Computed values

C2/m NbSb2(10-1) on Fm-3m ZrO2(111)
functional: r²SCAN+rVV10 with HSE06 band edges
remark: this method failed a lab check: a barrier's change between two metals on one substrate
electron barrier: 1.47 eV
hole barrier: 3.53 eV

Gd3Si5–Si(111) interface, with segregated Sc
functional: r²SCAN with HSE06 band edges
remark: this method failed its lab check; 4f levels left out
electron barrier: 0.23 eV
hole barrier: 0.89 eV

CaMg2 on Si(111)
functional: r²SCAN with HSE06 band edges
remark: this method failed its lab check
electron barrier: 0.30 eV
hole barrier: 0.82 eV

Pd(001)/zircon-structured HfSiO4(101) interface
functional: r²SCAN+rVV10 with HSE06 band edges
electron barrier: 4.29 eV